PBE0-D3(BJ)/SMD//B3LYP-D4 with no outer waters and a literature proton hydration energy run on the aqueous equilibrium [Cr(C2H5O7P2)(H2O)4] ⇌ [Cr(C2H5O7P2)(OH)(H2O)3]⁻ + H⁺, ligand, in any protonation state: 1-hydroxyethane-1,1-diphosphonate (remark: the same calculation in ωB97M-V/SMD missed its lab check; the method's mean absolute error on like measurements is 4.1 log units) finished: pKa at 25 °C = 4.9
PBE0-D3(BJ)/SMD//B3LYP-D4 with 12 explicit outer waters run on [Pd(C2H8N2)(H2O)2]²⁺(aq) ⇌ [Pd(C2H8N2)(OH)(H2O)]⁺(aq) + H⁺(aq), ligand, in any protonation state: ethylenediamine (remark: the same calculation in ωB97M-V/SMD missed its lab check; the method's mean absolute error on like measurements is 2.2 log units; a structure keeps a stray imaginary mode) finished: pKa at 25 °C = 3.3